We ran GGA-PBEsol on cubic KTaO₃ ([111] axis strained by -4.5%, remaining dimensions unchanged) (remark: doubtful) and found that its hole mass (harmonic mean over directions) is 1.465 m_e.

When tetragonal InAl₂NP₂ (I4̄m2) is calculated with r²SCAN, the hole mass (harmonic mean over directions) is 0.259 m_e.